Computed values

[r2SCAN meta-GGA] La2CoCuO6 (space group R-3, #148), neutral La antisite on the Co site, calculated in a cell of 40 atoms (remark: doubtful: the cells may be in different spin or electronic states, so their differences needn't come from the stated change): density of states within about 0.4 eV of the Fermi level = 0.248 states/eV per atom, spin polarisation near the Fermi level = -17.30 %, net spin moment of the cell = 5.251 μB, largest spin moment on one atom = 0.827 μB
[r2SCAN meta-GGA] NbVMo2B4 (space group Amm2, #38), Al-for-B substitution (site 1 of 3), 1 of 12 replaced: density of states within about 0.4 eV of the Fermi level = 0.414 states/eV per atom
[r2SCAN meta-GGA] Ba3Nb4O12 (space group Im-3m), neutral Ba vacancy, 38-atom cell (remark: doubtful: the k-mesh, or the interpolation on it, may be too coarse): density of states within about 0.4 eV of the Fermi level = 0.156 states/eV per atom
[r2SCAN meta-GGA] Hf5Sn4 (space group P63/mcm, #193), neutral Hf vacancy (7-fold site), calculated in a cell of 36 atoms: density of states within about 0.4 eV of the Fermi level = 0.561 states/eV per atom
[WC] HfCrP (space group P-62m, #189): density of states within about 0.4 eV of the Fermi level = 0.657 states/eV per atom
[optPBE-vdW] Li3LaAg4 (space group C2/m, #12): density of states within about 0.4 eV of the Fermi level = 0.443 states/eV per atom
[r2SCAN meta-GGA] TiV5Co5Ir (space group Cm, #8): density of states within about 0.4 eV of the Fermi level = 0.683 states/eV per atom, spin polarisation near the Fermi level = 69.25 %, largest spin moment on one atom = 1.549 μB, energy of mixing from Ti6Co5Ir and V6Co5Ir in the Immm structure = 2.151 meV/atom
[DFT (PBEsol)] Ru3PtGa4 (space group R-3m, #166), neutral Ga vacancy (8-fold site), calculated in a cell of 32 atoms (remark: doubtful: the average over energy may be far from the value at the Fermi level itself, and can even change the other way): density of states within about 0.4 eV of the Fermi level = 0.652 states/eV per atom
[r2SCAN+SOC] Ca2Rh3Al (space group R-3m, #166), neutral Al vacancy, calculated in a cell of 24 atoms: density of states within about 0.4 eV of the Fermi level = 0.652 states/eV per atom
[r2SCAN+SOC] HfZrNbN3 (space group P-6m2, #187), neutral Zr vacancy, calculated in a cell of 48 atoms: density of states within about 0.4 eV of the Fermi level = 0.275 states/eV per atom
[r2SCAN meta-GGA] Zr7C2N5 (space group C2/m): density of states within about 0.4 eV of the Fermi level = 0.268 states/eV per atom
[HISS] SrTiPt2Al (space group I-4m2, #119), Ge-for-Al substitution, 1 of 5 replaced: density of states within about 0.4 eV of the Fermi level = 0.600 states/eV per atom